Crystal; Symmetry; Method; Result
CaYHg2; No. 225; DFT-r2SCAN; "coherence length ξ of the defect-free superconductor calculated with the r2SCAN functional 3223 nm; intrinsic London penetration depth calculated with r²SCAN 43 nm; product λ⟨ω²⟩ of EPC constant and mean square phonon frequency 46 meV²; logarithmic moment ω_log of the Eliashberg spectral function at the r2SCAN level 7.8 meV"
NaPdH3; No. 221; DFT-r2SCAN; "coherence length ξ of the defect-free superconductor calculated with the r2SCAN functional 5052 nm; intrinsic London penetration depth calculated with r²SCAN 33 nm; r2SCAN product λ⟨ω²⟩ of EPC constant and mean square phonon frequency 5104 meV²; logarithmic moment ω_log of the Eliashberg spectral function at the r2SCAN level 92.5 meV"